Calculated properties

| Crystal | Space group | Case | Method | Remark | Heat of formation [eV/atom] |
|---|---|---|---|---|---|
| cubic perovskite SrTaO3 | Pm-3m | - | DFT-PBEsol | - | -2.98 |
| SnPbSSe | R3m, #160 | - | PET-MAD-S 1.6 (machine-learned potential) | - | -0.55 |
| Ni3Sn2BiSb | Cm | 1 + 1 superlattice | PET-OMat-S (machine-learned potential) | - | -0.14 |
| Ni$_4$SiGe$_3$ | Pm, #6 | - | PET-OMat-S (machine-learned potential) | - | -0.33 |
| PdBrCl | P3m1 | 3 + 3 superlattice | vdW-DF-cx | - | -0.48 |
| Sn$_2$Ni$_7$Si$_2$ | P3m1, #156 | 4 + 4 superlattice | MACE-MPA-0 (machine-learned potential) | - | -0.26 |
| InSc$_2$N$_3$ | Immm, #71 | - | WC | doubtful: it includes the strain energy of another functional's geometry | -1.52 |
| MoVSSeTe$_2$ | P3m1, #156 | 1 + 1 superlattice | r²SCAN+rVV10 | doubtful: it includes the strain energy of another functional's geometry | -0.60 |